r²SCAN+rVV10 predicts that AsS2 (C2) (at 300 K) has a 100 × F_cubic/F_harmonic at classical thermal displacements of 16, a % of heat-carrying phonon scattering from 4ph processes of 18 and a tunnelling contribution as a percentage of thermal conductivity of 11.
r²SCAN+rVV10 gives Ca2BaP2 (#164) a one-dimensional r.m.s. amplitude of vibration of barium atoms at 0 K of 0.042 Å, a one-dimensional r.m.s. amplitude of vibration of calcium atoms at 0 K of 0.053 Å and a one-dimensional r.m.s. amplitude of vibration of phosphorus atoms at 0 K of 0.055 Å.
HSE06 with spin–orbit coupling predicts that electrons in LiGa(NH2)4 (P21) has a Seebeck coefficient S at T = 600 K and doping concentration 1e+18 cm⁻³ of -487 μV K⁻¹, a Seebeck coefficient S at T = 600 K and doping concentration 1e+19 cm⁻³ of -292 μV K⁻¹ and a Seebeck coefficient S at T = 600 K and doping concentration 1e+20 cm⁻³ of -120 μV K⁻¹.
r²SCAN with spin–orbit coupling predicts that 1T-HfTe2 (P-3m1) (remark: The undoped crystal's own electrons and holes change the coefficient by 10 μV/K or more up to 10²⁰ per cm³ at 300 K, up to 10²⁰ at 600 K and up to 10²¹ at 900 K, and the second set's often at heavier doping and lower temperature too. Those values, of which some even have their sign reversed, hang on the overlap, and on giving electrons and holes the same relaxation time. r2SCAN can close a real gap. HSE06 gives these bands no gap) has an intrinsic a-axis thermopower at 300 K of -26 μV K⁻¹, an intrinsic a-axis thermopower at 600 K of -44 μV K⁻¹, an intrinsic a-axis thermopower at 900 K of -51 μV K⁻¹, a Seebeck coefficient along c at zero doping and T = 300 K of 0 μV K⁻¹, a Seebeck coefficient along c at zero doping and T = 600 K of 13 μV K⁻¹ and a Seebeck coefficient along c at zero doping and T = 900 K of 30 μV K⁻¹.
r²SCAN with spin–orbit coupling gives ZnTe (P63mc) an intrinsic Seebeck coefficient at 900 K of -570 μV K⁻¹.
r²SCAN+U predicts that Ta3W(PO4)6 (R3) has a one-dimensional r.m.s. amplitude of vibration of tantalum atoms at 0 K of 0.027 Å, a one-dimensional r.m.s. amplitude of vibration of tungsten atoms at 0 K of 0.029 Å, a one-dimensional r.m.s. amplitude of vibration of phosphorus atoms at 0 K of 0.039 Å and a one-dimensional r.m.s. amplitude of vibration of oxygen atoms at 0 K of 0.061 Å.
r²SCAN gives Ru3Sr2O10 (#2) an elastic bulk modulus of 61 GPa.
r²SCAN predicts that Ge3Si13 (P1) has an optical dielectric constant of 12.2, an ε_0 − ε_∞ of 0.01, a real part of the refractive index of 3.49, an optical anisotropy Δn of 0.003, an optical reflectivity at photon energies below E_g of 0.308 and an α_el of 62.0 Å³ per formula unit.
r²SCAN with spin–orbit coupling gives electrons in CuPt-ordered In2AsP (R3m) (remark: The undoped crystal's own electrons and holes change the coefficient by 10 μV/K or more up to 10¹⁸ per cm³ at 900 K, and the second set's often at heavier doping and lower temperature too. Those values hang on the gap, and on giving electrons and holes the same relaxation time. r2SCAN usually makes a gap too narrow. HSE06 gives these bands a gap of 0.74 eV) a Seebeck coefficient S at T = 600 K and doping concentration 1e+18 cm⁻³ of -209 μV K⁻¹ and a Seebeck coefficient S at T = 600 K and doping concentration 1e+19 cm⁻³ of -81 μV K⁻¹.
r²SCAN with spin–orbit coupling predicts that Ga2Te3 (digallium tritelluride) (#109) (remark: The undoped crystal's own electrons and holes change the coefficient by 10 μV/K or more up to 10¹⁸ per cm³ at 900 K, and the second set's often at heavier doping and lower temperature too. Those values hang on the gap, and on giving electrons and holes the same relaxation time. r2SCAN usually makes a gap too narrow. HSE06 gives these bands a gap of 1.41 eV) has an intrinsic Seebeck coefficient at 600 K of -118 μV K⁻¹ and an intrinsic Seebeck coefficient at 900 K of -70 μV K⁻¹.
r²SCAN predicts that Cu2SiS3 (#36) has an electron-phonon contribution to the band gap temperature coefficient at 300 K (fixed lattice) of -0.40 meV/K, an explicit (electron-phonon) part of the zero-point shift of E_g of -110 meV and an explicit electron-phonon contribution to the E_g shift at 300 K (zero-point plus thermal) of -181 meV.
r²SCAN+rVV10 gives AlScSe3 (#62) (for T = 600 K) a lattice thermal conductivity κ_L of an individual 100 nm crystallite along the a axis of 1.1 W m⁻¹ K⁻¹, a κ_L ∥ b (within one 100 nm grain) of 4.9 W m⁻¹ K⁻¹ and a c-axis κ_ph within one 100 nm crystallite of 1.2 W m⁻¹ K⁻¹.